Q: What does PBEsol give for the band of the antisymmetric Si-H stretch of SiH2 bonded to two Si (one mode per cell) at the reacting site after the step SiH2(g) → SiH2* (at the two atoms of one dimer (bare Si and bare Si)) on clean, 2×1-reconstructed (001) face of silicon (2.4 nm² cell) (remark: not checked against measurements; the product may have lower forms; rough, from few k-points)?
A: The infrared intensity (per cell, summed over both in-plane directions) is 79 km/mol.

Task: estimate the rev-vdW-DF2 with HSE06 band edges result for the Li interstitial in 2H-WSe2 (space group P6_3/mmc) (with the pure elements as reservoirs) (remark: a lower state may be missing; not checked against measurements).
Answer: formation energy with Fermi level in mid gap -0.53 eV and most stable charge with Fermi level in mid gap 1 e

Task: estimate the rev-vdW-DF2 result for As substituting for one Si atom at a depth of 4.2 Å in Si-terminated RhSi(011) (MnP structure) (axes b < a < c).
Answer: height of As above the clean surface's top atoms -4.21 Å, displacement of As from the lattice site 0.11 Å, distance from As to the nearest Rh 2.45 Å, distance from As to the nearest Si 2.73 Å, Bader charge of As 0.14 e and largest displacement of a host atom 0.17 Å

Q: What does r2SCAN+rVV10 give for a free-standing (100) slab of polar orthorhombic (Pca21) HfO2 with 4 cation layers (polar axis c, with 2 H2O taken up on each face per 25 Å² cell) (remark: not checked against measurements)?
A: The surface stress along the cell's 5.01 Å edge (positive if tensile) is 1.24 N/m, the surface stress perpendicular to the cell's 5.01 Å edge (positive if tensile) is -2.45 N/m and the magnitude of the shear surface stress along the cell's 5.01 Å edge is 0.87 N/m.

Task: estimate the PBEsol result for the step edge parallel to [3-31] between (110) terraces of WSi2 (C11b structure, unreconstructed, one layer high, from the vicinal (3 2 -3) surface with terraces 5.7 Å wide, mean over the Si atoms with 8 neighbours within 3.13 Å).
Answer: outward displacement from the bulk site (normal to the vicinal surface) 0.00 Å and mean change in its bond lengths from the bulk -0.9 %

Q: What does PBEsol on HSE06 geometries give for the H interstitial paired with a native N interstitial in wurtzite AlN (charge +1, spin 1/2, about C1 symmetry, nucleus: Al with 4 N at 1.85 to 1.87 Å, 1.85 Å from the atom with the most spin) (remark: the isotropic part lacks core polarization)?
A: The isotropic ²⁷Al hyperfine coupling a is -18.5 MHz and the axial ²⁷Al hyperfine coupling b (A∥ = a + 2b) is 0.58 MHz.

Task: estimate the harmonic transition-state theory on RPBE//rev-vdW-DF2 result for breakdown of CH3NH already adsorbed on iridium (111) into CH3* and NH*.
Answer: log10 of the forward rate constant in s⁻¹ (200 °C) -5.0, log10 of the forward rate constant in s⁻¹ (300 °C) -1.8, log10 of the forward rate constant in s⁻¹ (400 °C) 0.5 and log10 of the backward rate constant in s⁻¹ (300 °C, per site at unit coverages) -5.5

Q: What does harmonic transition-state theory on r2SCAN+rVV10//rev-vdW-DF2 give for O* + NH3* → OH* + NH2* on Si-terminated CoSi2(111) (remark: the same calculation in rev-vdW-DF2 missed its lab check on barriers)?
A: The log10 of the backward rate constant in s⁻¹ (300 °C, per site at unit coverages) is 6.8.

Q: What does transition-state theory with Eckart tunneling on PW6B95-D3(BJ)//ωB97X-D3(BJ) give for the gas-phase reaction HfCpCl3 + Si(OH)(OSiH3)3 → Hf(OSi(OSiH3)3)Cl3 + CpH (second reactant: a molecular model of a lone silanol; surface modeled: silica) (remark: not checked against measurements; another of the model's groups binds in the highest saddle, which may lie too low)?
A: The log10 of the rate constant in cm³ molecule⁻¹ s⁻¹ (100 °C, high-pressure limit) is -24.7, the log10 of the rate constant in cm³ molecule⁻¹ s⁻¹ (200 °C, high-pressure limit) is -23.5, the log10 of the rate constant in cm³ molecule⁻¹ s⁻¹ (300 °C, high-pressure limit) is -22.6 and the log10 of the rate constant in cm³ molecule⁻¹ s⁻¹ (400 °C, high-pressure limit) is -21.9.

Q: What does HSE06 on r2SCAN+rVV10 geometries give for perovskite-phase BaTiO3 with 1 gallium and 1 niobium co-substituted for titanium in every 8 formula units (lowest arrangement found, stress-free, space group Cm) (remark: not checked against measurements)?
A: The theoretical band gap is 3.41 eV.

Q: What does harmonic transition-state theory on RPBE//rev-vdW-DF2 give for the formation of Al(N(CH3)2)2Cl* and NiCl* from Al(N(CH3)2)2* and NiCl2* on the Al/Ni termination of NiAl(110) (remark: a lower minimum lies just before the saddle)?
A: The log10 of the forward rate constant in s⁻¹ (200 °C, per site at unit coverages) is 13.0, the log10 of the forward rate constant in s⁻¹ (300 °C, per site at unit coverages) is 13.1 and the log10 of the forward rate constant in s⁻¹ (400 °C, per site at unit coverages) is 12.9.

Task: estimate the CCSD(T)//ωB97X-D3(BJ) result for gas-phase TaF2(NH2) fragmentation yielding TaF2 and NH2 (remark: not checked against measurements; a ground state's spin is unsure).
Answer: bond dissociation energy at 0 K 4.52 eV

Q: What does RPBE on rescaled r2SCAN geometries give for cleavage fracture on (110) planes in RhAl (space group Pm-3m) (cut between atomic planes 2.10 Å apart, with Rh and Al outermost on both sides) (remark: not checked against measurements)?
A: The relaxed work of separation (both faces together, in the 1×1 cell) is 3.26 J/m², the rigid work of separation (both faces together, unrelaxed) is 3.47 J/m² and the peak traction (in rigid separation, estimated at r2SCAN's peak opening) is 25.5 GPa.

Q: What does RPBE ΔSCF on r2SCAN+rVV10 geometries give for an N atom (bonded to 2 H, and to 2 Rh of the surface) of intact adsorbed NH2 on bare Rh(111) slab (coverage 1.01 per nm²)?
A: The core-level N 1s binding energy (from the Fermi level, calibrated to one measured line) is 398.14 eV.

Task: estimate the r2SCAN+rVV10 result for initially bare Si0.5Ge0.5(100), with buckled dimers (p(2×2)), after adsorbing 4.9 HCl per nm² (1.23 nm² cell) (remark: a rebuilt layer, which a real surface needn't reach; from a provisional projection; one random arrangement of the alloy).
Answer: mean ICOHP of the intact back bonds to Ge, Si before the modification (surface Ge bonded to 1 H of the added atoms) -4.68 eV and mean ICOHP of the intact back bonds to Ge, Si after the modification (surface Ge bonded to 1 H of the added atoms) -5.24 eV

Q: What does LAK on r2SCAN geometries give for an O atom (bonded to 2 In and 1 Ga; to 3 In and 1 Ga without the defect; 3.23 Å from the defect) at an O vacancy holding two H (charge +2; as one H on metal and a hydroxyl; the missing O was bonded to 2 Ga and 1 Zn; nearest metals Ga at 1.8 Å, Ga at 1.9 Å, Zn at 2.5 Å, Zn at 3.9 Å and Ga at 3.9 Å) in amorphous InGaZnO4 (remark: such values missed their lab check; a learned potential made the glass)?
A: The quadrupole coupling C_Q of ¹⁷O is 4.19 MHz.

Task: estimate the LAK on r2SCAN geometries result for a Zn atom (bonded to 4 O; 2.82 Å from the defect) at interstitial H (charge -1; as a hydroxyl; nearest metals In at 2.6 Å, Zn at 2.7 Å, In at 2.8 Å, Zn at 2.8 Å and Zn at 2.9 Å) in a-In-Zn-O (cation ratio In:Zn = 1:2) (remark: such values missed their lab check; a learned potential made the glass; metals trap two of the electrons, and in HSE06 such forms are almost never as stable as charge +1; includes a lasting rearrangement of the glass).
Answer: quadrupole coupling C_Q of ⁶⁷Zn 14.5 MHz

Task: estimate the rev-vdW-DF2 result for an ordered monolayer of the phosphonic acid C4H11O3P (R-PO(OH)2 → RPO3H* + ½ H2, R = butyl) on adsorbate-free Au(111) surface (4.58 molecules per nm², 1 per cell) (remark: this kind of calculation missed its lab check; without the herringbone reconstruction).
Answer: monolayer thickness (from the uncoated surface's top atom to the molecules', not counting H) 7.3 Å

Task: estimate the DD-RSH-CAM result for Ga-site Cu in CuAu-ordered GaAlAs2 (space group P-4m2) (an ordered alloy) (remark: may be too deep; less sure for a partly filled d or f shell; this method missed its lab check).
Answer: transition level above valence band (0/-1) 0.30 eV, transition level below conduction band (0/-1) 1.73 eV, transition level above valence band (-1/-2) 1.10 eV and transition level below conduction band (-1/-2) 0.93 eV

Task: estimate the PBEsol result for the Rh monomer at an A step (square microfacet) on Cu(111) (remark: the same calculation in r2SCAN+rVV10 missed its lab check on metal adatoms; the adatom is metastable, as it's lower once it enters or rearranges the surface).
Answer: adsorption energy at the step's foot, from the free atom (negative if bound) -5.500 eV

Task: estimate the RPBE//PBE0-D3(BJ) result for the gas-phase reaction CH2CCH2 → CH2CCH + H.
Answer: reaction enthalpy at 298 K 361.1 kJ/mol

Task: estimate the optB88-vdW//rev-vdW-DF2 result for CHC overlayer on Co(0001) (0.85 nm² cell) (remark: not checked against measurements).
Answer: mean formation energy per adsorbate (1.2 per nm², against CH4(g) and H2(g)) 2.45 eV, mean formation energy per adsorbate (2.4 per nm², against CH4(g) and H2(g)) 2.47 eV, mean formation energy per adsorbate (3.5 per nm², against CH4(g) and H2(g)) 2.50 eV, mean formation energy per adsorbate (4.7 per nm², against CH4(g) and H2(g)) 2.56 eV, mean formation energy per adsorbate (5.9 per nm², against CH4(g) and H2(g)) 2.80 eV and mean formation energy per adsorbate (7.1 per nm², against CH4(g) and H2(g)) 2.93 eV

Q: What does r2SCAN-D4//ωB97X-D3(BJ) give for gaseous SiH(OEt)2 (name: diethoxohydridosilicon) (remark: not checked against measurements)?
A: The vertical ionization energy is 7.51 eV, the adiabatic ionization energy is 6.29 eV, the vertical electron affinity is 0.28 eV, the adiabatic electron affinity is 1.14 eV and the anion vertical detachment energy is 1.86 eV.

Task: estimate the r2SCAN result for a Ga atom (bonded to 4 O; to 5 O without the defect; 3.88 Å from the defect) at interstitial H (charge +1; as a hydroxyl; nearest metals In at 2.6 Å, Zn at 2.7 Å, In at 2.7 Å, Ga at 2.7 Å and In at 2.8 Å) in amorphous 3:1:1 indium-gallium-zinc oxide (remark: not checked against measurements; a learned potential made the glass; without the cell's charged background, about 0.2 eV higher per unit of positive charge; with the core hole its sign may differ).
Answer: initial-state Ga 1s binding-energy shift (relative to its element's mean in the defect-free film) 0.26 eV and initial-state Ga 1s binding-energy shift (relative to the same atom without the defect) 0.23 eV

Task: estimate the HSE06 result for Se_ad on free-standing monolayer PdSe2 (pentagonal) (remark: such sites, shapes and spins missed their lab check).
Answer: net spin moment (charge +1) 1 μB, net spin moment (charge 0) 0.0 μB and net spin moment (charge -1) 1 μB

Q: What does ωB97M-V//ωB97X-D3(BJ) give for the prereaction complex for gas-phase formation of Co(SiH3)2(CO)3 from Co(CO)3 and Si2H6 by oxidative addition (OA) (doublet) (remark: not checked against measurements)?
A: The enthalpy at 298 K relative to the separated reactants is -54.0 kJ/mol.

Task: estimate the PBEsol on HSE06 geometries result for N-site O paired with a N monovacancy in beta-Si3N4 (space group P6_3/m) (charge -1, spin 1/2, on the N site with 3 Si at a mean 1.73 Å and the N site with 3 Si at a mean 1.74 Å, about Cs symmetry, nucleus: Si with 2 N at 1.90 to 1.91 Å and 2 Si at 2.33 Å, with the most spin) (remark: the isotropic part lacks core polarization).
Answer: isotropic ²⁹Si hyperfine coupling a -218 MHz and axial ²⁹Si hyperfine coupling b (A∥ = a + 2b) -66.0 MHz

Q: What does PBEsol give for Pt13In9 (space group C2/m) (r2SCAN structure, axes b < c < a)?
A: The product ρλ of resistivity and mean free path (constant mean free path, from the conductivity's mean over directions) is 22.1 ×10⁻¹⁶ Ω m².

Q: What does r2SCAN+rVV10//rev-vdW-DF2 give for the reaction between 1 mol of MoF5 gas and 5/3 mol of (CH3)3CNH2 gas giving 1 mol of solid Mo, 5/3 mol of CH3C(CH2)CH3 gas, 5/6 mol of N2 gas and 5 mol of HF gas (remark: this method missed its lab check, putting depositions too far uphill)?
A: The electronic reaction energy is 3.79 eV, the reaction free energy with each gas at 1 bar (200 °C) is 0.28 eV, the reaction free energy with each gas at 1 bar (300 °C) is -0.38 eV and the reaction free energy with each gas at 1 bar (400 °C) is -1.04 eV.

Q: What does r2SCAN-D4//ωB97X-D3(BJ) give for dissociative electron attachment to gas-phase V(SH) giving SH⁻ and V (remark: not checked against measurements; a ground state's spin is unsure)?
A: The thermochemical threshold energy at 0 K is 1.61 eV.

Q: What does harmonic transition-state theory on optB88-vdW//rev-vdW-DF2 give for I atom transfer from adsorbed SiHI3 to the Si-terminated TaSi2(10-12) surface, leaving SiHI2* (remark: the same calculation in rev-vdW-DF2 missed its lab check on barriers)?
A: The log10 of the forward rate constant in s⁻¹ (200 °C) is 9.9, the log10 of the forward rate constant in s⁻¹ (300 °C) is 10.4, the log10 of the forward rate constant in s⁻¹ (400 °C) is 10.7 and the log10 of the reaction probability per collision from the gas (300 °C) is -0.5.

Task: estimate the HSE06 result for a vacancy of P in zinc-blende InP (space group F-43m) (net spin 0 μB at charge +3 and 1 μB at charge +2) (remark: one charge is never the lowest (negative U); such values missed their lab check).
Answer: relaxation energy (charge +3, from the geometry of charge +2) 0.53 eV, Huang Rhys factor (charge +3, from the geometry of charge +2) 54, effective phonon energy (charge +3, along the +3/+2 configuration coordinate) 9 meV, relaxation energy (charge +2, from the geometry of charge +3) 0.46 eV, Huang Rhys factor (charge +2, from the geometry of charge +3) 49 and effective phonon energy (charge +2, along the +3/+2 configuration coordinate) 9 meV